Simulation summary

crystal  symmetry  system  theory  result
SnSiO4  P4122  -  HSE06  computed band gap 4.7 eV
BeHg4Se3S2  Imm2  -  HSE06  computed smallest direct gap 0.360 eV
Sc2GaF9  P-3m1  uniaxial [0001] strain of -3.6%, laterally clamped  r²SCAN  uniaxial stress, positive in tension -5.206 GPa
In4N2PSb  Cm  -  rev-vdW-DF2  volume 23 Å³ per atom